Calculated properties

## nickel orthovanadate (Cmce), substitutional Ru on the vanadium site (Ru_V), 1 of 4 replaced
r2SCAN results
substitution energy E_sub: 6.60 eV

## Ru4Rh3 (P6_3/m)
PBEsol results
incompressibility: 325 GPa

## Nb6Ni7 (R-3m), (10-11) surface, 4.1 Å film
HISS results
calculated electronic band gap: 0.00 eV

## copper metagermanate (P2_1/c)
r2SCAN+D3(BJ) results
net spin moment: 0.20 Bohr magnetons per atom

## Ru4SeCl9Br2 (Cm), dopants on nearby sites
r2SCAN+D3(BJ)-ATM results
remark: doubtful: it includes the strain energy of another functional's geometry
pair interaction energy (negative = attractive): -0.017 eV

## Mn2FeGa (Fm-3m)
HSE06 results
average DOS within approximately ±0.2 eV of the Fermi level: 0.434 states/eV per atom
spin polarisation in the vicinity of the Fermi level: -31.79 %
highest spin magnetic moment among all atomic sites: 3.585 μ_B

## Cd2HgZnTe4 (Amm2)
HSE06 results
calculated max. energy gap near E_F: 1.098 eV
calculated highest occupied to lowest unoccupied eigenvalue gap: 1.098 eV

## antifluorite dipotassium polonide, (1 1 1)-oriented surface, film thickness 19.1 Å
HSE06 results
calculated electronic band gap: 2.29 eV